compound  system  functional  remark  result
[Sn(OH)6]2− in water  octahedral, singlet  B3LYP-D4/C-PCM with 12 explicit outer waters  -  average Sn–O distance to the hydroxo ligands 2.094 Å; average hydrogen-bond number ⟨NHB⟩ (donor: solute, acceptor: outer waters) 5.7; average number of H-bonds accepted from outer-shell waters 10
4H-SiC (P63mc) with As on 2.08% of the Si sites (1.0×10²¹ cm⁻³)  periodic array of neutral dopants, site beside 4 C (quasi-cubic), at the undoped r2SCAN lattice, site symmetry 3m, no spin-orbit coupling  LAK on r2SCAN geometries  not checked against measurements; another form is close in energy, and other methods may prefer it  change in VBM energy due to doping, with the host atom cores as reference -0.033 eV; unfolded spectral weight of the valence band maximum 99 %; projection of the VBM state onto As 0.3 %; host-core-aligned shift of the conduction band minimum (CBM) with doping -0.072 eV; Bloch character retained by the conduction band edge 99 %; CBM weight on As 4.2 %
an extra Mo atom in amorphous SiBCN with 8% H  charge +1, mean over cells  r2SCAN  the glass is a bond-switching model; the guest binds to a flaw of the glass in some cells  q_Bader(Mo) at the starting point of migration 1.37 e; total magnetic moment in the initial state of migration 1.7 Bohr magnetons; distance from Mo to its nearest atom at the start of migration 2.01 Å; network deformation energy of the glass in the initial configuration of the diffusion hop 3.10 eV
Mg substitution for Ni at the (110) TB in MnP-type NiSi  substituting on the most open Ni site, one solute atom per 0.68 nm²  r2SCAN  not checked against measurements  segregation energy relative to a substitutional site in bulk NiSi (negative = favorable segregation) -0.86 eV
SiO2 on the Si3N4 substrate  Si atom (bonded to 1 O at 1.57 Å and 3 N at 1.67 to 1.89 Å; 2.5 Å from the defect's centre; 0.4 Å into the amorphous Si3N4 from the interface) at an O vacancy (charge +2; 1.4 Å into the amorphous SiO2 from the interface) in a stack  r2SCAN ΔSCF on HSE06 geometries  atoms' shifts narrowly missed their lab check; one small model of the interface; the frozen core made Si's shifts 12% too large in test molecules  Si 2p core-level shift with respect to the mean binding energy in the interior of a-Si3N4 without the defect 1.92 eV
Ruddlesden-Popper Ca4Sn3O10  stress-free, space group P21/c, the ideal Ruddlesden-Popper cell's axes a ≤ b  LDA  not checked against measurements; the Ruddlesden-Popper cell can't hold tilts that may lower it  mean octahedron–anion–octahedron bond angle 145.2 °; maximum angular distortion of the unit cell from 90° 2.0 °
diamond cubic Si  point defect Be(i), net spin 1 μB at charge +1 and 0 μB at charge 0, in a metastable form at charge 0  HSE06  -  (+/0) charge transition level above the VBM 0.91 eV; (+/0) charge transition level below the CBM 0.22 eV
SiN:H (amorphous, H content 20 at.%, model Si44N62H26)  reaction Si-H + NH3 → Si-NH2 + H2 of one molecule with one Si-H bond, at one 1.48 Å bond picked for a low transition state, with the attacked Si bonded to H at 1.48, N at 1.78, N at 1.81 and N at 1.82 Å, and the leaving H to 1 Si  r2SCAN+rVV10  this method missed its lab check on reaction energies; the glass is a bond-switching model  ΔGr (byproduct removed to the gas phase, T = 25 °C, pi = 1 bar for every gas) -0.94 eV; ΔGr (byproduct removed to the gas phase, T = 400 °C, pi = 1 bar for every gas) -0.83 eV; ΔGr (byproduct removed to the gas phase, T = 900 °C, pi = 1 bar for every gas) -0.75 eV